Calculated properties

| Formula | Space group | System | Method | Remark | Result |
|---|---|---|---|---|---|
| wurtzite GaN | P63mc | Mn migration by the interstitial mechanism, path: the lowest for long-range travel within one plane, charge +2 | DFT-r2SCAN | a rival form or path lies close; the supercell may bias an open shell's anisotropy; not checked against measurements | ∂E$_{m}$/∂ε$_{biax}$ in the (001) plane, tensile strain positive 68 meV/%; minimum strain derivative of the migration barrier over orientations, uniaxial stress along [100] (tensile strain positive) 20 meV/%; (∂E$_{m}$/∂ε)_max over orientations, uniaxial stress along [100], tension positive 30 meV/% |
| ordered Hf$_{0.5}$Zr$_{0.5}$O$_{2}$ | Pc, No. 7 | tantalum diffusing interstitially, an ordered alloy, path: the lowest for long-range travel along one line, charge +2 | DFT-PBEsol | a rival form or path lies close; the supercell may bias an open shell's anisotropy; not checked against measurements | ∂E$_{m}$/∂ε$_{biax}$ in the (001) plane, tensile strain positive -58 meV/%; strain coefficient of the migration energy under uniaxial tension along [100] -99 meV/% |
| 4H-silicon carbide | - | diffusion of carbon-site nitrogen via carbon vacancies, path: the lowest for long-range travel within one plane, charge +2 | DFT-PBEsol | a rival form or path lies close; the pair may not be bound; the supercell may bias an open shell's anisotropy; not checked against measurements | ∂E$_{m}$/∂ε$_{biax}$ in the (001) plane, tensile strain positive -47 meV/%; minimum strain derivative of the migration barrier over orientations, uniaxial stress along [100] (tensile strain positive) -48 meV/%; (∂E$_{m}$/∂ε)_max over orientations, uniaxial stress along [100], tension positive 26 meV/% |
| monoclinic hafnia | - | chromium diffusing interstitially, path: the lowest for long-range travel along one line, charge +3 | DFT-PBEsol | a rival form or path lies close; the supercell may bias an open shell's anisotropy; not checked against measurements | ∂E$_{m}$/∂ε$_{biax}$ in the (001) plane, tensile strain positive -160 meV/%; strain coefficient of the migration energy under uniaxial tension along [100] -26 meV/% |
| bixbyite In2O3 | Ia-3 | Mn migration by the interstitial mechanism, path: the lowest for long-range travel, charge +3 | DFT-r2SCAN | depends on the cell's size; a rival form or path lies close; the supercell may bias an open shell's anisotropy; not checked against measurements | rate of change of the diffusion barrier with equibiaxial tensile strain in the (001) plane, lowest value over orientations -67 meV/%; strain derivative of the migration barrier for biaxial strain in the (001) plane (tensile positive), maximum over orientations -44 meV/%; minimum strain derivative of the migration barrier over orientations, uniaxial stress along [110] (tensile strain positive) -33 meV/%; (∂E$_{m}$/∂ε)_max over orientations, uniaxial stress along [110], tension positive 3 meV/% |